Calculated properties

Compound & Space group & Theory & Calculated band gap [eV] \\
\hline
Al$_{2}$Ir & I4/mmm & r²SCAN & 0.00 \\